Computed values

Ru2LaPN (space group Cmcm) by r2SCAN → plasma energy 3.7 eV, root mean square Fermi speed 0.36 ×10⁶ m/s, states of both spins at Fermi level 0.61 per eV per atom, electron phonon coupling lambda 0.85, transport electron phonon coupling 0.86, phonon energy below which half of the transport coupling lies 15 meV
Al2TbGe2 (space group P-3m1) by r2SCAN → plasma energy 4.8 eV, root mean square Fermi speed 0.80 ×10⁶ m/s, coupling weighted logarithmic mean phonon energy 15 meV, coupling weighted root mean square phonon energy 21 meV, lambda times mean square phonon energy 140 meV², phonon energy below which half of lambda lies 15 meV
Cu3Ni (space group Cmmm) by r2SCAN → plasma energy (a) 5.9 eV, plasma energy (b) 6.2 eV, plasma energy (c) 6.0 eV
hexagonal NiSb by r2SCAN → plasma energy 6.4 eV, root mean square Fermi speed 0.82 ×10⁶ m/s, coupling weighted logarithmic mean phonon energy 14 meV, coupling weighted root mean square phonon energy 17 meV, lambda times mean square phonon energy 79 meV², phonon energy below which half of lambda lies 15 meV
Ni2Ga3 (space group P-3m1) by r2SCAN → plasma energy 5.5 eV, root mean square Fermi speed 0.77 ×10⁶ m/s, coupling weighted logarithmic mean phonon energy 19 meV, coupling weighted root mean square phonon energy 21 meV, lambda times mean square phonon energy 80 meV², phonon energy below which half of lambda lies 20 meV
Co4Fe3Ge2 (space group P-3m1) by PBEsol → plasma energy (carriers by spin, majority) 4.8 eV, states at Fermi level (carriers by spin, majority) 0.21 per eV per atom, electron phonon coupling lambda (carriers by spin, majority) 0.19, transport electron phonon coupling (carriers by spin, majority) 0.20, plasma energy (carriers by spin, minority) 1.6 eV, states at Fermi level (carriers by spin, minority) 0.32 per eV per atom
Pt2Ta (space group Cmcm) by r2SCAN → plasma energy (a) 3.9 eV, plasma energy (b) 4.5 eV, plasma energy (c) 4.7 eV
PtZr6Sb2 (space group P-62m) by r2SCAN → plasma energy 3.2 eV, root mean square Fermi speed 0.36 ×10⁶ m/s, states of both spins at Fermi level 0.67 per eV per atom, electron phonon coupling lambda 0.41, transport electron phonon coupling 0.44, phonon energy below which half of the transport coupling lies 16 meV
Zn5Ba (space group Cmcm) by r2SCAN → plasma energy (a) 3.4 eV, plasma energy (b) 3.8 eV, plasma energy (c) 4.5 eV
rock-salt YSb (space group Fm-3m) by r2SCAN → plasma energy 2.1 eV, root mean square Fermi speed 0.69 ×10⁶ m/s, coupling weighted logarithmic mean phonon energy 15 meV, coupling weighted root mean square phonon energy 18 meV, lambda times mean square phonon energy 27 meV², phonon energy below which half of lambda lies 19 meV
PtB (space group P-3m1) by PBEsol with spin–orbit coupling → plasma energy 2.6 eV, root mean square Fermi speed 0.57 ×10⁶ m/s, states of both spins at Fermi level 0.09 per eV per atom, electron phonon coupling lambda 0.10, transport electron phonon coupling 0.11, phonon energy below which half of the transport coupling lies 11 meV
DyAuIn (space group P-62m) by r2SCAN → plasma energy (a) 1.7 eV, plasma energy (c) 5.4 eV